DFT results

When SnPtS4 (P-4m2) (+1% uniaxial strain along [001]) is calculated with MACE-MPA-0 (machine-learned potential), the total energy per atom referenced to zero strain is 0.358 meV atom⁻¹ and the axial stress under uniaxial loading (tensile positive) is 0.512 GPa.